Computed values

crystal	space group	case	theory	E$_{vac}$ − E$_F$ [eV]
hexagonal Lu-Ag-Pb compound LuAgPb	P$\bar{6}$2m, no. 189	(10$\bar{1}$0)-oriented surface, terminated by half a layer of LuAgPb, with Ag beneath	DFT-r2SCAN	3.78